First-principles data

bare Cu(111) slab, reaction Ru(PhEt)(Et-chd) → Ru(PhEt)* + Et-chd* (Ru(PhEt)(Et-chd) = (1-ethyl-1,4-cyclohexadiene)(ethylbenzene)ruthenium) at a full inhibitor layer of acetylacetone (enol) (bound by Hacac → C5H7O2* + ½ H2; 2.7 per nm²), less one molecule per cell,, 1.48 nm² cell / r²SCAN+rVV10 (remark: not checked against measurements; from a constrained structure, not a true saddle; the inhibitors move aside, over an unknown barrier; the top may be a constrained point on the way into the layer) / ΔE‡ relative to the separated reactants: 0.27 eV / shift of the transition-state energy by the inhibitor, inhibited less uninhibited surface, each at its best site: 0.55 eV
amorphous SiO2 surface with an OH density of 4.1 nm⁻², reaction O-H* + Cu(hfac)2 → O-Cu(hfac)* + Hhfac (Cu(hfac)2 = bis(hexafluoroacetylacetonato)copper) at a full inhibitor layer of (dimethylamino)trimethylsilane (bound by SiMe3(NMe2) + H* → SiC3H9* + C2H7N; 2.8 per nm²), less one molecule per cell,, 1.45 nm² cell, gas at 10 Pa / transition-state theory on r²SCAN+rVV10 (remark: not checked against measurements; one patch of a glass that a learned potential made; the slab has a lower form; with estimated vibrations) / E_A (Arrhenius) for volatile product desorption at 250 °C: 0.66 eV / log10 of the pre-exponential of the product desorption step in s⁻¹ at 250 °C: 18.4 / common logarithm of k_des in s⁻¹ for the volatile product at 250 °C: 12.0
bare TiN(100), reaction [C2H5S]* + Ru(tmm)(CO)3 → [C2H5S]Ru(tmm)(CO)2* + CO (Ru(tmm)(CO)3 = tricarbonyl(trimethylenemethane)ruthenium) at a full inhibitor layer of diethyl disulfide (bound by Et2S2 → 2 C2H5S*; 2.8 per nm²), 1.78 nm² cell / optB88-vdW//r²SCAN+rVV10 (remark: not checked against measurements; other bonds change too) / adsorbed-product state energy with respect to the isolated reactants: 1.27 eV / energy of the separated products relative to the separated reactants: 1.30 eV
Ru(0001) with O adatoms occupying 25% of the hcp hollow sites in a (2×2) array, reaction Hf(MeCp)2Me(OMe) → Hf(MeCp)2Me* + OMe* (Hf(MeCp)2Me(OMe) = methoxo(methyl)bis(methylcyclopentadienyl)hafnium), 1.01 nm² cell / optB88-vdW//r²SCAN+rVV10 (remark: r2SCAN+rVV10 missed its lab check on barriers; a lower path may exist; crowded by its periodic images) / surface reaction barrier starting from the adsorbed state: 0.62 eV / ΔE‡ relative to the separated reactants: -0.90 eV
β-Si3N4(0001) with 6.0 OH and 6.0 NH per nm², carrying the product of O-H* + Mo(NtBu)2(NMe2)2 → O-Mo(NtBu)2(NMe2)* + HNMe2, H2 adsorbed, 1.50 nm² cell / transition-state theory on rev-vdW-DF2//r²SCAN+rVV10 (remark: not checked against measurements; the precursor's own reaction is doubtful; the slab has a lower form) / log10(k_des/s⁻¹) for molecular desorption at 150 °C: 12.6 / log10(k_des/s⁻¹) for molecular desorption at 250 °C: 12.6 / log10(k_des/s⁻¹) for molecular desorption at 350 °C: 12.6 / log10(k_des/s⁻¹) for molecular desorption at 450 °C: 12.6
amorphous Al2O3 surface with an OH density of 7.2 nm⁻², reaction SiMe2Cl2 → SiMe2Cl* + Cl* (with one of the surface's OH pulled off it and onto the Si in the product's settled form, so that the unit has no bond to the surface; SiMe2Cl2 = dichlorodimethylsilane), 1.11 nm² cell, gas at 10 Pa / transition-state theory on optB88-vdW//r²SCAN+rVV10 (remark: r2SCAN+rVV10 missed its lab check on sticking probabilities; a lower path may exist; a product has no bond to the surface, and might desorb; one patch of a glass that a learned potential made; the product can fall back, so it assumes a further step that takes 1 s; the slab has a lower form; with estimated vibrations) / log10 of the net rate per site in s⁻¹ at 150 °C, ignoring competing reactions: -4.4 / log10 of the net rate per site in s⁻¹ at 250 °C, ignoring competing reactions: -3.7 / log10 of the net rate per site in s⁻¹ at 350 °C, ignoring competing reactions: -3.3 / log10 of the net rate per site in s⁻¹ at 450 °C, ignoring competing reactions: -3.9
bare W(110) slab, reaction SiH3(NSi2H6) → SiH2(NSi2H6)* + H* at a full inhibitor layer of butanethiol (bound by BuSH → C4H9S* + ½ H2; 6.1 per nm²), less one molecule per cell,, 1.48 nm² cell / rev-vdW-DF2//r²SCAN+rVV10 (remark: not checked against measurements; other bonds change too; the reference layer relaxed to a lower form; the top may be a constrained point on the way into the layer) / ΔE‡ relative to the separated reactants: 0.04 eV / shift of the transition-state energy by the inhibitor, inhibited less uninhibited surface, each at its best site: 6.03 eV
bare TiN(100) versus amorphous SiO2 with 4.1 OH per nm², initial uptake of Mo(CO)6 with no inhibitor, precursor at 10 Pa / transition-state theory on rev-vdW-DF2//r²SCAN+rVV10 (no better than guessing on published processes) (remark: this method missed its lab check on sticking probabilities; first steps on ideal surfaces, not a film's selectivity; one patch of a glass that a learned potential made; the slab has a lower form; this approach missed its lab check on selectivity; uptake on TiN(100) may be too high) / decimal log of the ratio of uptake rates on TiN(100) and on SiO2 at 150 °C: 11.5
Ge(100)-(2×1) with H-Ge-Ge-H surface dimers (one H per dimer atom), reaction Ge-H* + MoCl5 → Ge-Cl* + MoHCl4, 1.28 nm² cell / HSE06-D3(BJ)//r²SCAN+rVV10 with a ωB97M-V cluster correction (remark: not checked against measurements) / energy of the separated products relative to the separated reactants: -0.32 eV
amorphous MoO3, OH coverage 4.1 nm⁻² (native MoOx model), reaction Ru(tmm)(CO)3 → Ru(tmm)(CO)2* + CO (Ru(tmm)(CO)3 = tricarbonyl(trimethylenemethane)ruthenium) at a full inhibitor layer of 3-hexyne (bound by hexyne + H* → C6H11*; 2.7 per nm²), less one molecule per cell,, 1.46 nm² cell, gas at 10 Pa / transition-state theory on r²SCAN+rVV10 (remark: not checked against measurements; an unconfirmed saddle; one patch of a glass that a learned potential made; with estimated vibrations) / log10 of the prefactor of the reaction from the adsorbed state in s⁻¹ at 250 °C: 14.0 / log10[k(250 °C)/s⁻¹] for the adsorbed precursor state reacting: -4.9 / log k_b (base 10, backward reaction, s⁻¹) at 250 °C: 10.2 / log10 of the reaction probability per surface collision at 250 °C: -15.9
bare Mo(110) slab, reaction [C4H9S]* + InCp → C5H5* + [C4H9S]In (InCp = (cyclopentadienyl)indium) at a full inhibitor layer of butanethiol (bound by BuSH → C4H9S* + ½ H2; 5.9 per nm²), 1.54 nm² cell / r²SCAN+rVV10 (remark: not checked against measurements; a higher saddle may lie on the way; an unconfirmed saddle) / ΔE‡ relative to the separated reactants: 1.98 eV / surface reaction barrier starting from the adsorbed state: 2.26 eV
amorphous HfO2 with 6.7 OH per nm², reaction O-H* + CoCp(CO)2 → O-Co(CO)2* + CpH (CoCp(CO)2 = dicarbonyl(cyclopentadienyl)cobalt), 1.19 nm² cell, gas at 10 Pa / transition-state theory on optB88-vdW//r²SCAN+rVV10 (remark: r2SCAN+rVV10 missed its lab check on sticking probabilities; one patch of a glass that a learned potential made; other bonds change too; the saddle may be that of another motion; with estimated vibrations) / log10 of the net rate per site in s⁻¹ at 150 °C, ignoring competing reactions: -10.4 / log10 of the net rate per site in s⁻¹ at 250 °C, ignoring competing reactions: -8.6 / log10 of the net rate per site in s⁻¹ at 350 °C, ignoring competing reactions: -7.3 / log10 of the net rate per site in s⁻¹ at 450 °C, ignoring competing reactions: -6.4
bare Ir(111) slab, reaction HfCp(NMe2)3 → Hf(NMe2)3* + C5H5* (HfCp(NMe2)3 = (cyclopentadienyl)tris(dimethylamido)hafnium), 1.02 nm² cell / r²SCAN+rVV10 (remark: this method missed its lab check on barriers; crowded by its periodic images) / ΔE‡ relative to the separated reactants: -1.99 eV
(110) face of silicon in which every outermost atom carries one hydrogen atom, reaction Ru(dmbd)(CO)3 → Ru(dmbd)(CO)2* + CO (Ru(dmbd)(CO)3 = tricarbonyl(2,3-dimethylbutadiene)ruthenium), 1.25 nm² cell / r²SCAN+rVV10 / d_TS(Ru–C) of the bond cleaved in the reaction: 2.81 angstrom / lower bound on the imaginary frequency of the transition state: 75 cm-1 / ZPE correction to E_TS (reference: separated reactants): -0.05 eV
hydroxylated monoclinic ZrO2(-111), with 4.5 bridging OH per nm², carrying the product of O-H* + MoCp2H2 → O-MoH2(C5H5)* + CpH, H2 adsorbed, 1.33 nm² cell / optB88-vdW//r²SCAN+rVV10 (remark: not checked against measurements) / energy of molecular adsorption, with negative values meaning bound: -0.15 eV
disordered RuO2 layer on Ru(0001), with 3.8 OH per nm² (a model of ruthenium's native oxide), carrying the product of O-H* + MoOF4 → O-MoOF3* + HF, H2 adsorbed, 1.57 nm² cell, gas at 10 Pa / transition-state theory on rev-vdW-DF2//r²SCAN+rVV10 (remark: not checked against measurements; its electronic state is in doubt; one patch of a glass that a learned potential made) / log10 θ_eq of the intact molecule at 250 °C, neglecting reactions: -7.5